Compound	Space group	Theory	Remark	Lowest optical phonon frequency at Γ (imaginary shown as negative) [cm^-1]
Ta4WMn5	P4/mmm, tetragonal	PET-OMat-S (machine-learned potential)	-	54.31
Sc6SiS5	C2/m	PET-OMAD-S (machine-learned potential)	-	143.4
Sc2RhPd	P4/mmm	GGA-PBEsol	-	100.5
Sn2InSbSe5	Cmc2_1, orthorhombic	r2SCAN+rVV10	-	22.90
TiNbCAs	P-3m1, trigonal	GGA-PBEsol	-	135.0
Cu8GaAl2	P-1, triclinic	PET-MAD-S 1.6 (machine-learned potential)	-	102.4
Cs2RbMnO4	Imm2, orthorhombic	MACE-MPA-0 (machine-learned potential)	-	34.71
Pd4Au5	I4/mmm, tetragonal	SevenNet-l3i5 (machine-learned potential)	-	71.76
Rh2Co3Ni	P3m1, trigonal	GGA-PBEsol	-	77.48
PtCuAl3	P3m1	PET-OMAD-S (machine-learned potential)	-	108.7
Rh2CoCu2Al5	Amm2, orthorhombic	MACE-MPA-0 (machine-learned potential)	-	49.95
Zr3Co2Cu3	P-62m, hexagonal	EAM (force field)	doubtful: it relaxed to a cell whose proportions differ from the given one's by over 8%	78.88
Hf2NbC3	I4/mmm, tetragonal	GGA-PBEsol	-	138.5
CdHgZn3Se5	Imm2, orthorhombic	SevenNet-l3i5 (machine-learned potential)	-	27.70
Co5Cu	P-6m2	GGA-PBEsol	-	74.36
MnGeS4	C2/m, monoclinic	DFT-LDA	doubtful: it relaxed to a cell whose proportions differ from the given one's by over 8%	116.8